Computed values

Calculations on Fe₁₀B₄GaGe (I422) with MACE-MPA-0 (machine-learned potential) yield a ΔHf of -0.24 eV atom⁻¹. Calculations on a Ba atom occupying a La lattice site (12-fold site) in Cu₃PdLa₃ (C2) (1 in 15) with r²SCAN yield an electronic density of states near the Fermi level (within about 0.4 eV) of 0.787 states/eV per atom. With r²SCAN, we obtain for the (010) surface of Al4GaP3As2 (Cm) (3.9 Å film) a surface energy per unit area of 0.74 J m⁻². With PBEsol, we obtain for geikielite (TiMgO₃) a theoretical max. energy gap near EF of 3.635 eV and a theoretical HOMO-LUMO gap of 3.635 eV. In experiments on it, the band gap is 3.7 eV (298 K).